Calculated properties

Compound	System	Method	Remark	Result
bare (001) facet of the β polymorph of Mo2N	ordered monolayer of the carboxylic acid C13H26O2 (R-COOH → RCOO* + ½ H2, R = dodecyl)	BEEF-vdW on rev-vdW-DF2 geometries	this kind of calculation missed its lab check; r2SCAN+rVV10's magnetism here may be an artefact	surface coverage giving the lowest energy per molecule, out of 3.69 and 5.54 3.69 molecules/nm²
bare (010) facet of the β polymorph of Ga2O3	ordered monolayer of the carboxylic acid C13H26O2 (R-COOH → RCOO* + H*, R = dodecyl, H* on a surface anion)	BEEF-vdW on rev-vdW-DF2 geometries	this kind of calculation missed its lab check	most favourable monolayer density in terms of energy per molecule (of 1.46, 2.91 and 4.37) 1.46 molecules/nm²
bare (110)-oriented tantalum surface	ordered monolayer of the amine C12H27N (R-NH2 → RNH2*, R = dodecyl)	BEEF-vdW on rev-vdW-DF2 geometries	this kind of calculation missed its lab check	most favourable monolayer density in terms of energy per molecule (of 3.72, 4.35 and 5.21) 4.35 molecules/nm²
uncoated GaN(10-10) substrate	ordered monolayer of the alcohol C4H10O (R-OH → RO* + H*, R = butyl, H* on a surface anion)	BEEF-vdW on rev-vdW-DF2 geometries	this kind of calculation missed its lab check	most favourable monolayer density in terms of energy per molecule (of 2.43, 3.04 and 4.06) 3.04 molecules/nm²
clean wurtzite ZnO(10-10)	ordered monolayer of the thiol C12H23F3S (R-SH → RS* + H*, R = 12,12,12-trifluorododecyl, H* on a surface anion)	BEEF-vdW on rev-vdW-DF2 geometries	this kind of calculation missed its lab check	most favourable monolayer density in terms of energy per molecule (of 2.39, 2.98 and 3.98) 2.39 molecules/nm²
bare ZrN(100)	ordered monolayer of the phosphonic acid C8H19O3P (R-PO(OH)2 → RPO3H* + ½ H2, R = octyl)	r2SCAN+rVV10 on rev-vdW-DF2 geometries	this kind of calculation missed its lab check	most favourable monolayer density in terms of energy per molecule (of 3.18, 3.82 and 4.77) 4.77 molecules/nm²
bare (111)-oriented gold surface	ordered monolayer of the alkyne C12H5F17 (R-C≡CH → RCC* + ½ H2, R = 1H,1H,2H,2H-perfluorodecyl)	rev-vdW-DF2	this kind of calculation missed its lab check; without the herringbone reconstruction	most favourable monolayer density in terms of energy per molecule (of 2.29, 2.75 and 3.43) 3.43 molecules/nm²
Si(111), with one OH on each top Si atom	ordered monolayer of the silanetriol C12H28O3Si (O-H* + R-Si(OH)3 → O-Si(OH)2R* + H2O, R = dodecyl)	rev-vdW-DF2	this kind of calculation missed its lab check; the silanes aren't cross-linked	surface coverage giving the lowest energy per molecule, out of 3.13 and 3.91 3.13 molecules/nm²
bare tetragonal SrTiO3(001), TiO2-ended	ordered monolayer of the amine C8H19N (R-NH2 → RNH2*, R = octyl)	r2SCAN+rVV10 on rev-vdW-DF2 geometries	this kind of calculation missed its lab check	surface coverage giving the lowest energy per molecule, out of 3.3 and 4.95 3.30 molecules/nm²
bare (111)-oriented palladium surface	ordered monolayer of the amine C8H19N (R-NH2 → RNH2*, R = octyl)	rev-vdW-DF2	this kind of calculation missed its lab check; r2SCAN+rVV10's magnetism here may be an artefact	most favourable monolayer density in terms of energy per molecule (of 3.81, 4.36 and 5.09) 3.81 molecules/nm²
uncoated NiAl(110) substrate	ordered monolayer of the amine C12H27N (R-NH2 → RNH2*, R = dodecyl)	BEEF-vdW on rev-vdW-DF2 geometries	this kind of calculation missed its lab check	surface coverage giving the lowest energy per molecule, out of 3.46 and 4.33 4.33 molecules/nm²
bare Re(0001)	ordered monolayer of the amine C10H6F17N (R-NH2 → RNH2*, R = 1H,1H,2H,2H-perfluorodecyl)	rev-vdW-DF2	this kind of calculation missed its lab check	most favourable monolayer density in terms of energy per molecule (of 2.54, 3.05 and 3.81) 2.54 molecules/nm²
β-Si3N4(0001) surface with 6.0 OH/nm² and 6.0 NH/nm²	ordered monolayer of the silanetriol C12H25F3O3Si (O-H* + R-Si(OH)3 → O-Si(OH)2R* + H2O, R = 12,12,12-trifluorododecyl)	BEEF-vdW on rev-vdW-DF2 geometries	this kind of calculation missed its lab check; the silanes aren't cross-linked	surface coverage giving the lowest energy per molecule, out of 2 and 4 2.00 molecules/nm²
bare Ir(111)	ordered monolayer of the thiol C11H25NS (R-SH → RS* + ½ H2, R = 11-aminoundecyl)	optB88-vdW on rev-vdW-DF2 geometries	this kind of calculation missed its lab check	most favourable monolayer density in terms of energy per molecule (of 3.93, 4.49 and 5.24) 3.93 molecules/nm²
bare monoclinic HfO2(001) substrate	ordered monolayer of the sulfonic acid C10H5F17O3S (R-SO3H → RSO3* + H*, R = 1H,1H,2H,2H-perfluorodecyl, H* on a surface anion)	BEEF-vdW on rev-vdW-DF2 geometries	this kind of calculation missed its lab check; at one density or more, includes a rearrangement of the surface	most favourable monolayer density in terms of energy per molecule (of 1.9, 2.53 and 3.79) 1.90 molecules/nm²
bare monoclinic ZrO2(-111)	ordered monolayer of the alcohol C10H5F17O (R-OH → RO* + H*, R = 1H,1H,2H,2H-perfluorodecyl, H* on a surface anion)	optB88-vdW on rev-vdW-DF2 geometries	this kind of calculation missed its lab check; at one density or more, protons moved, so the layer isn't quite the equation's product	surface coverage giving the lowest energy per molecule, out of 2.25 and 3.38 2.25 molecules/nm²
bare (110)-oriented molybdenum surface	ordered monolayer of the sulfonic acid C6H6O3S (R-SO3H → RSO3* + ½ H2, R = phenyl)	r2SCAN+rVV10 on rev-vdW-DF2 geometries	this kind of calculation missed its lab check	most favourable monolayer density in terms of energy per molecule (of 3.58, 4.09 and 4.77) 4.77 molecules/nm²
hydroxylated rutile SnO2(110), with 4.7 terminal OH and 4.7 bridging OH per nm²	ordered monolayer of the aminosilane C16H37NSi (O-H* + R-SiMe2(NMe2) → O-SiMe2R* + HNMe2, R = dodecyl)	r2SCAN+rVV10 on rev-vdW-DF2 geometries	this kind of calculation missed its lab check; sensitive to the slab's thickness	surface coverage giving the lowest energy per molecule, out of 2.33 and 3.11 2.33 molecules/nm²
bare (100)-oriented copper surface	ordered monolayer of the amine C10H6F17N (R-NH2 → RNH2*, R = 1H,1H,2H,2H-perfluorodecyl)	rev-vdW-DF2	this kind of calculation missed its lab check	most favourable monolayer density in terms of energy per molecule (of 2.25, 2.63 and 3.16) 2.25 molecules/nm²
bare (111)-oriented silver surface	ordered monolayer of the thiol C11H25NS (R-SH → RS* + ½ H2, R = 11-aminoundecyl)	r2SCAN+rVV10 on rev-vdW-DF2 geometries	this kind of calculation missed its lab check; without the metal adatoms that real thiolates bind	most favourable monolayer density in terms of energy per molecule (of 3.97, 4.63 and 5.56) 3.97 molecules/nm²
bare (111)-oriented rhodium surface	ordered monolayer of the phosphonic acid C2H7O3P (R-PO(OH)2 → RPO3H* + ½ H2, R = ethyl)	BEEF-vdW on rev-vdW-DF2 geometries	this kind of calculation missed its lab check	most favourable monolayer density in terms of energy per molecule (of 3.22, 4.02 and 4.6) 3.22 molecules/nm²
adsorbate-free rutile-type GeO2(110)	ordered monolayer of the alcohol C4H10O (R-OH → RO* + H*, R = butyl, H* on a surface anion)	rev-vdW-DF2	this kind of calculation missed its lab check; sensitive to the slab's thickness; at one density or more, protons moved, so the layer isn't quite the equation's product	most favourable monolayer density in terms of energy per molecule (of 2.8, 3.74 and 4.2) 2.80 molecules/nm²
adsorbate-free rutile-type TiO2(110)	ordered monolayer of the carboxylic acid C13H10O2 (R-COOH → RCOO* + H*, R = biphenyl-4-yl, H* on a surface anion)	BEEF-vdW on rev-vdW-DF2 geometries	this kind of calculation missed its lab check; sensitive to the slab's thickness; at one density or more, not every molecule is bonded to the surface; at one density or more, protons moved, so the layer isn't quite the equation's product	most favourable monolayer density in terms of energy per molecule (of 2.61, 3.49 and 5.23) 2.61 molecules/nm²
bare Al(111)	ordered monolayer of the sulfonic acid C12H26O3S (R-SO3H → RSO3* + ½ H2, R = dodecyl)	BEEF-vdW on rev-vdW-DF2 geometries	this kind of calculation missed its lab check	most favourable monolayer density in terms of energy per molecule (of 3.63, 4.15 and 4.84) 3.63 molecules/nm²
hydroxylated α-quartz SiO2(0001) (9.7 geminal silanols/nm²)	ordered monolayer of the silanetriol C11H27NO3Si (O-H* + R-Si(OH)3 → O-Si(OH)2R* + H2O, R = 11-aminoundecyl)	BEEF-vdW on rev-vdW-DF2 geometries	this kind of calculation missed its lab check; the silanes aren't cross-linked; at one density or more, includes a rearrangement of the surface	surface coverage giving the lowest energy per molecule, out of 3.25 and 4.87 3.25 molecules/nm²
uncoated RuAl(110) substrate	ordered monolayer of the amine C4H11N (R-NH2 → RNH2*, R = butyl)	optB88-vdW on rev-vdW-DF2 geometries	this kind of calculation missed its lab check; r2SCAN+rVV10's magnetism here may be an artefact	most favourable monolayer density in terms of energy per molecule (of 3.19, 3.99 and 5.32) 3.19 molecules/nm²